compound & space group & system & method & remark & result \\
\hline
β-Mn-type Mo3Al2C & - & Ni_Al, 1 of 8 replaced & WC & doubtful: it includes the strain energy of another functional's geometry & substitution energy -0.77 eV \\
Ti3MoIr2 (100) surface & #65 & 4.4 Å slab & PET-OMat-S (machine-learned potential) & - & surface energy 2.25 J/m2 \\
Nb4VN5 & #187 & neutral v_N (site 1 of 3), 40-atom cell, chemical potentials of the pure elements & HSE & doubtful: it includes the strain energy of another functional's geometry & defect formation energy 4.70 eV \\
Be2SeTe & #122 & - & rSCAN & - & energy of formation -0.69 eV/atom \\
Zr4NiBi2 (101) surface & #140 & 6.9 Å slab & r²SCAN & - & work function 3.45 eV \\
In3PAsSb & #115 & Mg_In (next to 2 As and 2 P), 1 of 12 replaced & GGA-PBEsol & - & substitution energy -0.09 eV \\
LaInO3 (10-10) surface & #194 & 13.2 Å slab & HSE & - & mean distance to the nearest neighbour 2.154 Å; distance between the film's outermost nuclei 12.06 Å; shortest distance between two atoms 2.007 Å \\
Fe2Ge3 & #116 & neutral V_Ge (4-fold site), cell size N_atoms = 40 & r²SCAN & doubtful: the cells may be in different spin or electronic states, so their differences needn't come from the stated change & calculated gap between filled and empty levels 0.000 eV \\
Nb14VSn & #123 & neutral v_Nb (site 2 of 5), cell size N_atoms = 32 & GGA-PBEsol & - & density of states within about 0.4 eV of the Fermi level 1.082 states/eV per atom \\
NiV2F12 & #2 & - & HSE & - & calculated widest gap near the Fermi level 3.174 eV; calculated gap between filled and empty levels 3.174 eV; largest spin moment on one atom 1.796 μB \\
Al5PAsSb3 & #160 & Si_Al (next to 3 P and 1 Sb), 1 of 20 replaced & r²SCAN & - & lattice constant a 4.209 Å; lattice constant c 51.25 Å; mean distance from the doped site to its 4 nearest neighbours 2.529 Å; change in volume per atom -0.072 % \\
MnAlGe (100) surface & #62 & 12.4 Å slab & r²SCAN+rVV10 & - & net moment 0.86 μB/atom \\
MnFe4PtNi4 & #99 & - & GGA-PBEsol & - & lattice constant a 2.536 Å; lattice constant c 17.63 Å; density 10.37 g/cm³; mean distance to the nearest neighbour 2.487 Å; shortest distance between two atoms 2.477 Å \\
MgVO2 & #141 & Ca_Mg, 1 of 8 replaced & HLE17 & - & calculated widest gap near the Fermi level 1.575 eV; calculated gap between filled and empty levels 1.575 eV \\
MgCd2Te3 & #4 & - & PBE0 & - & calculated widest gap near the Fermi level 2.671 eV; calculated gap between filled and empty levels 2.671 eV \\
In2Se (0001) surface & #194 & 5.6 Å slab & HSEsol+SOC & - & calculated smallest direct gap 1.344 eV \\
Cd3Zn3SeTe5 & #156 & neutral Cd_Te (site 5 of 5), cell size N_atoms = 36 & LDA & - & calculated gap between filled and empty levels 0.041 eV \\
BaPdZnAl (11-20) surface & #160 & 4.4 Å slab & r²SCAN+SOC & - & density of states within about 0.2 eV of the Fermi level 0.720 states/eV per atom \\
CrNi5Zn4 & #123 & - & MACE-MPA-0 (machine-learned potential) & - & shear modulus (Hill average) 68.79 GPa; Young's modulus (Hill average) 179.5 GPa; elastic constant C11 241.4 GPa; elastic constant C12 72.06 GPa; elastic constant C13 139.3 GPa; elastic constant C33 198.2 GPa \\
SrAg4Zn & #187 & - & r²SCAN & - & lattice constant a 5.764 Å; lattice constant c 4.398 Å; density 7.669 g/cm³; mean distance to the nearest neighbour 2.844 Å; mean distance from Sr to its 18 nearest neighbours 3.526 Å \\
L12 Fe3Ga (311) surface & - & 6.5 Å slab & r²SCAN+rVV10 & - & work function 4.45 eV \\
GdPdAl & - & thin (10-10)-oriented layer, ca. 12 Å thick, outermost gadolinium exchanged for lutetium & HSE & - & calculated band gap 0.00 eV \\
Ba2GeTe5 & #8 & neutral V_Te (site 3 of 4), 32-atom cell, chemical potentials of the pure elements & r²SCAN & doubtful: it includes the strain energy of another functional's geometry & defect formation energy 0.08 eV \\
NbNi4 & #74 & - & HSE & - & density of states within about 0.2 eV of the Fermi level 0.175 states/eV per atom \\